First-principles data

[r2SCAN+rVV10] trigonal Sn2S2SeTe in P3m1: V/N = 26.1 Å³/atom
[DFT-HSE06] marcasite FeTe2, P = 4.5 GPa: calculated minimum direct energy gap = 1.405 eV